Within transition-state theory on RPBE with PBEsol's prefactor, a single Cu adatom at a close-packed step of Pd(100) (remark: the same calculation in r2SCAN+rVV10 missed its lab check on barriers; the slab's magnetism may be an artefact) is found to have a hopping rate per path along the step edge, at its foot, at 25 °C of 240000 s⁻¹, a hopping rate per path along the step edge, at its foot, at 100 °C of 6.9e+06 s⁻¹, a hopping rate per path along the step edge, at its foot, at 250 °C of 3.2e+08 s⁻¹ and a hopping rate per path along the step edge, at its foot, at 400 °C of 2.7e+09 s⁻¹.

Within r2SCAN+rVV10, the reaction HCl(g) → Cl* + H* (dissociative adsorption) at two atoms of one trimer (bare As and bare As) on GaAs (111)B (clean, 2x2 reconstruction) (1.66 nm² simulation cell) (remark: this method missed its lab check on barriers; a lower path may exist) is found to have an E_a (relative to the adsorbed state) of 1.39 eV, a transition-state energy relative to the separated reactants of 1.06 eV and an activation energy of the reverse reaction of 0.04 eV.

Hf-substituted Zn₂SnO₄ (P₄₁₂₂) (6.25% Sn-site substitution, [Hf] = 7.7×10²⁰ cm⁻³) (periodic dopants in charge state q = 0, undoped lattice parameters from r2SCAN, w/o SOC) was studied in TASK on r2SCAN geometries (remark: not checked against measurements), where its doped-to-undoped conduction band velocity ratio at the filling level for one electron per dopant, corrected for supercell band folding equals 0.99, its unfolded conduction-band spectral weight at the Fermi level expected for one electron per dopant equals 97 %, its Hf character of the CB (at E_F for 1 e⁻ per dopant) equals 0.3 % and its conduction-band character from the original atom on the dopant site before substitution, at the one-electron-per-dopant Fermi level equals 1.5 %.

The point defect Cr(Si) in zinc-blende Si₀.₅Ge₀.₅ (an ordered alloy, charge -1, spin 3/2, about C3v symmetry, nucleus: Cr with 4 Ge at 2.45 to 2.46 Å, part of the defect and with the most spin) was studied in hybrid DFT (HSE06) (remark: transition-metal guests' couplings missed their lab check; may be spin-contaminated; the orbital term is left out, and may be large), where its ⁵³Cr A-tensor principal component of smallest magnitude equals 2.99 MHz, its intermediate-magnitude principal value of the ⁵³Cr hyperfine tensor equals 14.7 MHz, its strongest principal component of the chromium-53 hyperfine interaction equals 14.7 MHz and its core-electron part of the ⁵³Cr isotropic HFCC equals 65.5 MHz.

Within HSE06-D3(BJ)//r2SCAN+rVV10, the reaction Li* + PEt3(g) → Li(PEt3)* at a top Li atom (originally bonded to 5 F) on LiF (100) surface (in-plane supercell area: 1.18 nm2) (remark: not checked against measurements) is found to have a reaction energy of the ligand's uptake of -0.88 eV.

Interstitial Pt in FeSi-type RuSi (space group P213) was studied in r2SCAN with HSE06 band edges (remark: a lower state may be missing; this method missed its lab check), where its highest stable defect charge state equals 1 e.

An O atom (bonded to 1 In and 3 Zn; 2.97 Å from the defect) at an O vacancy holding two H (charge +2; as one H on metal and a hydroxyl; the missing O was bonded to 4 Zn; nearest metals Zn at 1.9 Å, Zn at 2.0 Å, Zn at 2.2 Å, Zn at 2.4 Å and Zn at 2.7 Å) in amorphous In-Zn oxide (In:Zn = 1:5) was studied in DFT (r2SCAN) (remark: not checked against measurements; a learned potential made the glass; without the cell's charged background, about 0.2 eV higher per unit of positive charge; with the core hole its sign may differ), where its initial-state O 1s binding energy relative to the average for oxygen in the defect-free film equals 0.01 eV and its initial-state ΔBE(O 1s) vs. the same atom without the defect equals -0.04 eV.

An ordered monolayer of the carboxylic acid C7H5F9O2 (R-COOH → RCOO* + H*, R = 1H,1H,2H,2H-perfluorohexyl, H* on a surface anion) on clean monoclinic HfO₂(1̄11) was studied in rev-vdW-DF2 (remark: this kind of calculation missed its lab check), where its surface coverage giving the lowest energy per molecule, out of 2.29 and 3.44 equals 2.29 molecules/nm².

Within rev-vdW-DF2, SiF₄ adsorbed on an IrSi(011) slab (axes b < a < c), Si-terminated and precovered with 15.3 Si per nm² (periodic surface cell of 1.57 square nanometres) (remark: this method missed its lab check on clean surfaces; the layer is metastable) is found to have an energy of adsorption (negative = exothermic) of -0.24 eV and an E_ads − E_ads(clean surface), positive if weaker of -0.01 eV.

An O atom (bonded to 1 In, 1 Ga and 1 Zn; 2.58 Å from the defect) at interstitial H (charge -1; as H on metal; nearest metals In at 1.9 Å, In at 2.0 Å, Zn at 2.7 Å, Ga at 2.9 Å and In at 3.4 Å) in amorphous In-Ga-Zn oxide (In:Ga:Zn = 3:1:1) was studied in HSE06 on r2SCAN geometries (remark: such values missed their lab check; a learned potential made the glass; usually not the lowest form at this charge), where its ¹⁷O quadrupole coupling constant (C_Q) equals 5.76 MHz.

Within RPBE on PBEsol geometries, Ag on Au's site at the 1/2⟨110⟩ 60° dislocation in Au (space group Fm-3m) (Burgers vector 1/2⟨110⟩, line along ⟨110⟩, glide plane (111), one defect per 8.7 Å of line) (remark: the same calculation in r2SCAN missed its lab check in other metals; only the best place tried, as it's hardly bound or is repelled) is found to have an E_b to the dislocation, positive if attractive of 0.02 eV.

Within DFT (r2SCAN), Sbᵢ diffusion in tetragonal dimolybdenum nitride (space group I4₁/amd, No. 141) (remark: not checked against measurements; the host's order may not be its lowest; the perfect host can distort, which makes this less sure; the ideal crystal is unstable in this method) is found to have a migration energy for three-dimensional diffusion of 1.54 eV and a formation energy of the highest transition state for Sb migration, referenced to bulk Sb of 8.92 eV.

Within transition-state theory with Eckart tunneling on CCSD(T)//ωB97X-D3(BJ), the ligand-exchange pathway from SiF₄ + SiCl₄ to SiClF₃ + SiCl₃F in the gas phase (remark: not checked against measurements) is found to have a log10 rate constant (cm3 molecule-1 s-1, 100 °C, high-P limit) of -41.0, a log10 rate constant (cm3 molecule-1 s-1, 200 °C, high-P limit) of -35.3, a log10 rate constant (cm3 molecule-1 s-1, 300 °C, high-P limit) of -31.6 and a log10 rate constant (cm3 molecule-1 s-1, 400 °C, high-P limit) of -28.9.

Within r2SCAN+rVV10, an N atom (in a molecule with no bond to the surface; bonded to 2 H and C; accepting an H bond from O, donating an H bond to O) of intact adsorbed BuNH2 on surface-hydroxylated (0001) α-Al₂O₃ (areal density of bridging OH = 15.3 nm⁻²) (at a coverage of 0.73/nm²) is found to have a minimum bond distance r_min(N–H) of 1.01 Å, a longest N-H bond distance of 1.02 Å, an internuclear distance of the nitrogen-carbon bond of 1.47 Å, a H···A distance as acceptor A in O–H···A of 1.90 Å, a H-bond distance between its own H and the accepting O atom of 2.27 Å and a height z (z = 0 at the top heavy atom of the adsorbate-free surface) of 2.6 Å.

Within DFT (PBEsol), amorphous Mo60N15O25 (melt-quenched) (remark: a learned potential made the glass) is found to have a minimum N–N nearest-neighbour separation of 2.61 Å, a N–O distance of closest approach of 2.39 Å, a N–Mo distance of closest approach of 1.90 Å, a minimum O–O nearest-neighbour separation of 2.39 Å, an O–Mo distance of closest approach of 1.90 Å and a minimum Mo–Mo nearest-neighbour separation of 2.23 Å.

Within hybrid DFT (HSE06), the point defect Pd(Al) in wurtzite aluminum nitride (charge 0, spin 3/2, about C3v symmetry, nucleus: Pd with 4 N at 2.08 to 2.10 Å, part of the defect and with the most spin) is found to have a spin density integrated over the atom's Voronoi cell of 1.425 electrons, a N_s↑ − N_s↓ in the atom's PAW sphere of -0.006 electrons, an integrated p spin density inside the atomic PAW sphere of 0.061 electrons, a d-orbital spin population in the atom's PAW sphere of 1.232 electrons and a f-projected spin magnetization within the atom's PAW sphere of 0.002 electrons.

GaSb (F-43m) with Zn on 6.25% of the Ga sites (1.1×10²¹ cm⁻³) (periodic array of neutral dopants, at the undoped r2SCAN+rVV10 lattice) was studied in DFT (r2SCAN) (remark: not checked against measurements), where its SOC-induced change in E_VBM − E_F (undoped host, rigid-band approximation, same hole concentration) equals 0.197 eV.

The (B(Si) + Se(Si)) complex in diamond cubic silicon (most stable geometry for each charge state) was studied in DD-r2SCAN, where its lowest principal value of the defect elastic dipole, q = +1, Fermi energy at the valence-band maximum (expansion positive) equals -7.6 eV, its elastic dipole tensor, middle principal component, q = +1, E_F at VBM, positive if the defect expands the lattice equals -7.6 eV and its largest principal value of the elastic dipole tensor in charge state +1 with the Fermi level at the VBM (positive for lattice expansion) equals -3.7 eV.

a 6-atom Re cluster on bare β-Si₃N₄(0001) (most favorable adsorption geometry found, cluster unreacted with the surface) was studied in HSE06+D3(BJ)//r2SCAN+rVV10 (remark: the same calculation in r2SCAN+rVV10 missed its lab check; the surface is metastable, as it has a lower form), where its binding energy per atom relative to isolated adatoms (positive = bound) equals 0.08 eV and its binding energy per atom relative to free atoms (positive = bound) equals 5.77 eV.

Within r2SCAN on r2SCAN+rVV10 geometries, a surface Ti atom (bonded to 8 Si, and to O and C of the adsorbate; level with the adsorbate-free surface's top heavy atom) beside reacted W(CO)6 (split into C6O5W (on Si and Ti) and O (on Si and Ti)) on clean (001) face of TiSi₂ in the C54 structure (at a coverage of 0.64/nm²) (remark: the thin slab distorts; the surface is metastable, as it has a lower form; other products may be lower) is found to have a ground-state QTAIM charge of Ti of 1.35 e and a QTAIM charge of Ti in the presence of the core hole, including the hole's charge of 0.95 e.

The (Al(Si) + Hᵢ) complex in alpha-quartz silicon dioxide (space group P3₂21, No. 154) (overall spin moment 1 μB when the defect charge is -1, 0 μB when it is -2) was studied in hybrid DFT (HSE06) (remark: one charge is never the lowest (negative U); the pair isn't bound at some charges), where its generalised configuration coordinate offset ΔQ between the -1 and -2 charge states equals 4.46 amu^½ Å and its largest atom displacement on changing charge state, -1/-2 equals 1.21 Å.

The point defect Cu(Rh) in cubic rhodium metal (space group Fm3̄m, No. 225) (periodic simulation cell of 108 sites) was studied in DFT (r2SCAN), where its Cu Bader charge equals 0.23 e, its closest Cu-Rh contact equals 2.68 Å, its offset Δr(Cu) from the lattice site equals 0.00 Å, its coordination number of Cu equals 12, its relaxation volume equals -1.6 Å3 and its mean diagonal elastic dipole component (P_11 + P_22 + P_33)/3 equals -2.8 eV.

Within rev-vdW-DF2, the solid phase of Au(PCl₃)Cl (molecular solid crystallizing in P21/c, primitive cell containing 4 formula units) (remark: this method missed its lab check on differences between like compounds; melting and decomposition are ignored; this functional's sublimation energies depend on the pseudopotentials) is found to have a log₁₀[p_vap(25 °C)/Pa] of -1.7, a log₁₀[p_vap(75 °C)/Pa] of 0.6, a log₁₀[p_vap(125 °C)/Pa] of 2.3, a log₁₀[p_vap(175 °C)/Pa] of 3.7 and an equilibrium sublimation temperature at p = 1 Torr of 391 K.

The point defect Al(As) in zinc-blende aluminum arsenide (overall spin moment 3 μB when the defect charge is +1, 2 μB when it is 0) was studied in HSE06 + one-dimensional multiphonon theory (remark: the carrier changes its orbital on the way; from an extrapolated curve; such values missed their lab check badly, and real capture can be far faster), where its hole trapping cross-section at 300 K, direct multiphonon mechanism, trap charge 0 before capture equals 1.4e-17 cm², its hole trapping cross-section at 150 K, direct multiphonon mechanism, trap charge 0 before capture equals 1.7e-18 cm², its hole trapping cross-section at 450 K, direct multiphonon mechanism, trap charge 0 before capture equals 6.1e-17 cm², its hole capture coefficient C_p at 300 K by direct multiphonon capture, initial charge state 0 equals 1.7e-10 cm³/s and its E_a of the hole-capture cross-section σ_p(T) around 300 K (initial charge state q = 0) equals 0.09 eV.

a single Hf adatom at a type-A step edge (square microfacet) of Cu(111) was studied in transition-state theory on PBEsol with r2SCAN+rVV10's prefactor (remark: the same calculation in r2SCAN+rVV10 missed its lab check on barriers; the adatom is metastable, as it's lower once it enters or rearranges the surface; the prefactor is assumed, and may be tenfold off; only a scale, as the barrier is under 3 kT), where its per-path rate constant for interlayer exchange down the step at 25 °C equals 6.5e+11 s⁻¹, its per-path rate constant for interlayer exchange down the step at 100 °C equals 7.6e+11 s⁻¹, its per-path rate constant for interlayer exchange down the step at 250 °C equals 9.1e+11 s⁻¹ and its per-path rate constant for interlayer exchange down the step at 400 °C equals 1e+12 s⁻¹.

Within ωB97X-D3(BJ), the gas-phase ligand exchange PtH(CH3)2Cp + AlH3 → PtH2(CH3)Cp + AlH2(CH3) is found to have a length of the newly formed Pt–H bond in the first product of 1.54 Å, a Mayer bond order (MBO) of the newly formed Pt–H bond in the first product of 0.88, a Hirshfeld charge of Pt in the first product of 0.34 e, a r(Al–C) for the bond formed in the second product of 1.95 Å, a second-product Mayer bond order for the newly created Al–C bond of 1.07 and a net charge on Al in the second product from Hirshfeld population analysis of 0.52 e.

A freestanding nanowire (growth direction [100], diameter 2.33 nm) of cubic nickel monoaluminide (space group Pm3̄m, No. 221) (104 atoms per unit cell, composition Al₅₂Ni₅₂) was studied in DFT (r2SCAN), where its proportion of bulk bonds up to 2.97 Å long missing from the unrelaxed as-cut structure equals 11 % and its proportion of under-coordinated atoms in the unrelaxed, as-cut geometry equals 38 %.

Within LAK on r2SCAN geometries, an O atom (bonded to 2 In and 2 Zn; 2.83 Å from the defect) at an O vacancy holding one H (charge +1; as H on metal; the missing O was bonded to 2 In and 1 Zn; nearest metals Zn at 1.8 Å, In at 2.0 Å, In at 2.3 Å, In at 3.2 Å and Zn at 3.5 Å) in amorphous In-Zn oxide (In:Zn = 1:2) (remark: such values missed their lab check; a learned potential made the glass) is found to have a ¹⁷O quadrupole coupling constant (C_Q) of 3.14 MHz.

a single Cu adatom at a triangular-microfacet step edge (B step) on the (0001) face of Zr was studied in transition-state theory on RPBE with PBEsol's prefactor (remark: the same calculation in r2SCAN+rVV10 missed its lab check on barriers; the program warned about an electronic state; the slab's magnetism may be an artefact; only a scale, as the barrier is under 3 kT), where its per-path rate constant for adatom hopping on the terrace at 25 °C equals 2e+11 s⁻¹, its per-path rate constant for adatom hopping on the terrace at 100 °C equals 3e+11 s⁻¹, its per-path rate constant for adatom hopping on the terrace at 250 °C equals 5.1e+11 s⁻¹ and its per-path rate constant for adatom hopping on the terrace at 400 °C equals 6.7e+11 s⁻¹.

regular Hf–O bond, near-interface, HfO₂ on Si(001) (1.7 Å into the amorphous HfO2 from interface 1, the upper (001) face of Si against HfO2, total charge 0, reaction: among the atoms of Hf-O + H2O, a step that breaks Si-O, Hf-O and O-H and forms Si-O, Si-O and O-H) was studied in HISS + transition-state theory with a kT/h prefactor (remark: one path at one site in one model; a more direct path may be much lower; more than one step, with one saddle converged; not checked against measurements), where its log10 of the ZPE-corrected forward rate constant in s⁻¹ at 125 °C equals -7.2 and its log10 of the ZPE-corrected forward rate constant in s⁻¹ at 400 °C equals 1.2.

An O atom (bonded to 1 In, 1 Ga and 1 Zn; 3.57 Å from the defect) at interstitial H (charge -1; as a hydroxyl; nearest metals Ga at 2.4 Å, In at 2.7 Å, Ga at 3.0 Å, Ga at 3.3 Å and Ga at 3.4 Å) in amorphous oxide with a metal composition of In:Ga:Zn = 1:4:1 was studied in HSE06 on r2SCAN geometries (remark: such values missed their lab check; a learned potential made the glass; metals trap two of the electrons, and in HSE06 such forms are almost never as stable as charge +1; includes a lasting rearrangement of the glass), where its ¹⁷O quadrupole coupling constant (C_Q) equals 4.76 MHz.

Interstitial Mg in zinc-blende AlP (space group F-43m) (charge +2, no free-carrier scattering, 1e20 defects/cm³) was studied in PBEsol (partly with r2SCAN force constants) + T-matrix and Boltzmann transport (remark: the same calculation in r2SCAN missed its lab check on dopants that give free carriers; the defect's scattering is probably a little low), where its mean phonon scattering rate at 1 THz due solely to defect-induced IFC changes equals 0.054 ns⁻¹, its mean phonon scattering rate at 1.5 THz due solely to defect-induced IFC changes equals 0.35 ns⁻¹, its mean phonon scattering rate at 2 THz due solely to defect-induced IFC changes equals 1.5 ns⁻¹, its mean phonon scattering rate at 3 THz due solely to defect-induced IFC changes equals 23 ns⁻¹, its mean phonon scattering rate at 4 THz due solely to defect-induced IFC changes equals 90 ns⁻¹ and its mean phonon scattering rate at 6 THz due solely to defect-induced IFC changes equals 180 ns⁻¹.